First-principles data

Within r2SCAN+rVV10, ZnPrCsSe3 in Cmcm is found to have a shear modulus G of 15 GPa and a Young's modulus E of 38 GPa. SiTe in R-3m was studied in r2SCAN+rVV10, where its shear modulus G equals 24 GPa and its Young's modulus E equals 59 GPa. Within r2SCAN+rVV10, beta-Mo2HfO8 in C2/c is found to have a shear modulus G of 51 GPa and a Young's modulus E of 132 GPa. Within r2SCAN+rVV10, SbTe in Fm-3m is found to have a shear modulus G of 13 GPa and a Young's modulus E of 36 GPa. Within r2SCAN+D4, HoTeI in Pmmn is found to have a shear modulus G of 14 GPa and a Young's modulus E of 33 GPa. Within r2SCAN+rVV10, AgCSO3F3 in R-3 is found to have a shear modulus G of 6 GPa and a Young's modulus E of 16 GPa. Cu16ZnFe7Sn8Se32 in I-42m was studied in r2SCAN meta-GGA, where its shear modulus G equals 25 GPa and its Young's modulus E equals 66 GPa. Within r2SCAN meta-GGA, La3MgAl2 in P-3m1 is found to have a shear modulus G of 28 GPa and a Young's modulus E of 69 GPa. Within r2SCAN meta-GGA, CdRhZr4 in P4/mmm is found to have a shear modulus G of 42 GPa and a Young's modulus E of 112 GPa. Pb2K2O3 in I2_13 was studied in r2SCAN meta-GGA, where its shear modulus G equals 15 GPa and its Young's modulus E equals 38 GPa. Os5Pt in C2/m was studied in r2SCAN meta-GGA, where its shear modulus G equals 245 GPa and its Young's modulus E equals 608 GPa. AlLuO3 in P6_3cm was studied in r2SCAN meta-GGA, where its shear modulus G equals 102 GPa and its Young's modulus E equals 261 GPa. Within r2SCAN meta-GGA, TiO5S in C2/c is found to have a shear modulus G of 48 GPa and a Young's modulus E of 117 GPa. SrAu3Si2 in Cmcm was studied in r2SCAN+rVV10, where its shear modulus G equals 43 GPa and its Young's modulus E equals 113 GPa. Zr2PTe in R3m was studied in r2SCAN meta-GGA, where its shear modulus G equals 62 GPa and its Young's modulus E equals 156 GPa. Bi2Pb2Te5 in P-3m1 was studied in r2SCAN+rVV10, where its shear modulus G equals 21 GPa and its Young's modulus E equals 53 GPa. Within r2SCAN+rVV10, NaLi2LaBi2 in P-3m1 is found to have a shear modulus G of 31 GPa and a Young's modulus E of 73 GPa. Within r2SCAN+rVV10, hexagonal GeSb2Te4 in R-3m is found to have a shear modulus G of 24 GPa and a Young's modulus E of 59 GPa. Within r2SCAN meta-GGA, W7IrSn8O32 in P1 is found to have a shear modulus G of 47 GPa and a Young's modulus E of 117 GPa. Within r2SCAN meta-GGA, YNi5Si3 in Pnma is found to have a shear modulus G of 75 GPa and a Young's modulus E of 198 GPa. Within r2SCAN meta-GGA, NbMn2 in P63/mmc is found to have a shear modulus G of 100 GPa and a Young's modulus E of 232 GPa. Li2PtSn2 in I41/amd was studied in r2SCAN+rVV10, where its shear modulus G equals 28 GPa and its Young's modulus E equals 74 GPa. HfTa3C4 in P2/c was studied in r2SCAN meta-GGA, where its shear modulus G equals 225 GPa and its Young's modulus E equals 546 GPa. Within r2SCAN meta-GGA, TcW12Sc7O48 in P1 is found to have a shear modulus G of 25 GPa and a Young's modulus E of 61 GPa.